First-principles data

PET-OMat-S (machine-learned potential) predicts that hexagonal CaCuP (P6₃/mmc) has an enthalpy of formation of -0.9 eV per atom.

GGA-PBEsol predicts that cubic AgCu₂Ge (Fm3̄m) has an enthalpy of formation of 0.1 eV per atom.

PET-OMAD-S (machine-learned potential) predicts that Cs3RbI4 (Pm-3m) has an enthalpy of formation of -1.6 eV per atom.

GGA-PBEsol gives Ga2PSb (P3m1) an enthalpy of formation of -0.2 eV per atom.

PET-MAD-S 1.6 (machine-learned potential) gives CaF2-type PtGa₂ an enthalpy of formation of -0.6 eV per atom.

PW91 predicts that trigonal PdAuSnSb (P3m1) has an enthalpy of formation of -0.3 eV per atom.

DFT-LDA gives cubic Na₇LiS₄ (P4̄3m) an enthalpy of formation of -1.2 eV per atom.

r²SCAN gives AgCuSn2 (P-3m1) an enthalpy of formation of 0.1 eV per atom.

GGA-PBE predicts that NbRu2Al (P4/mmm) has an enthalpy of formation of -0.6 eV per atom.

SCAN gives Ni3S2 (R32) (remark: doubtful: it includes the strain energy of another functional's geometry) an enthalpy of formation of -0.4 eV per atom. Experiment gives Ni3S2 (R32) a formation enthalpy of -210 kJ/mol.

GGA-PBE predicts that B19 MoIr (Pmma) has an enthalpy of formation of -0.3 eV per atom.

PET-OMAD-S (machine-learned potential) gives tetragonal In₂AlN₂As (I4̄m2) an enthalpy of formation of -0.3 eV per atom.